Calculated properties

Ba1 Li4 N2 [I41/amd] | r2SCAN meta-GGA | volume 14.8 Å³/atom
Ag2 Ge2 Sr1 [I4/mmm] | HSE06 hybrid DFT | density of states within about 0.2 eV of the Fermi level 0.270 states/eV per atom
zinc-blende CdS [F-43m] | DFT (PBEsol) | theoretical band gap 1.01 eV; vs observed: band gap = 2.53 eV (zincblende, 0 K, direct)
Ag1 Al1 Se4 Si1 [I-4] | SCAN | energy of formation -0.61 eV/atom